{"formula": "CoSbS (001)", "sg": "Pbca, #61", "case": "outermost layer S, subsurface Co", "xc": "r2SCAN", "shift of the outer S atoms toward the vacuum, relative to the slab midplane [Å]": -0.09}
{"formula": "Y2Mo2C3 (100)", "sg": "C2/m, #12", "case": "outermost layer a half layer of C, subsurface Y", "xc": "r2SCAN", "shift of the outer C atoms toward the vacuum, relative to the slab midplane [Å]": -0.28}
{"formula": "Tb6FeBi2 (10-10)", "sg": "P-62m, #189", "case": "outermost layer Tb, subsurface Bi and Tb", "xc": "r²SCAN+rVV10", "shift of the outer Tb atoms toward the vacuum, relative to the slab midplane [Å]": -0.20}
{"formula": "Ba2BiZrO6 (100)", "sg": "P-1, #2", "case": "outermost layer a half layer of Bi, subsurface O", "xc": "r2SCAN", "shift of the outer Bi atoms toward the vacuum, relative to the slab midplane [Å]": -0.23}
{"formula": "LaSe2", "sg": "P4/nmm", "case": "(001) surface, ending in Se over La", "xc": "r²SCAN+rVV10", "shift of the outer Se atoms toward the vacuum, relative to the slab midplane [Å]": 0.07}
{"formula": "Ti3Pd5 (100)", "sg": "P4/mmm, #123", "case": "outermost layer a half layer of Ti2Pd2, subsurface TiPd3", "xc": "r2SCAN", "shift of the outer Ti atoms toward the vacuum, relative to the slab midplane [Å]": -0.36, "shift of the outer Pd atoms toward the vacuum, relative to the slab midplane [Å]": -0.15}
{"formula": "Ti3VC3 (001)", "sg": "Cmcm, #63", "case": "outermost layer Ti3VC3, subsurface Ti3VC3", "xc": "r2SCAN", "shift of the outer Ti atoms toward the vacuum, relative to the slab midplane [Å]": -0.11, "shift of the outer V atoms toward the vacuum, relative to the slab midplane [Å]": -0.09, "shift of the outer C atoms toward the vacuum, relative to the slab midplane [Å]": 0.07}
{"formula": "EuPd2Si2 (103)", "sg": "I4/mmm, #139", "case": "outermost layer Pd, subsurface Si", "xc": "r2SCAN", "shift of the outer Pd atoms toward the vacuum, relative to the slab midplane [Å]": -0.27}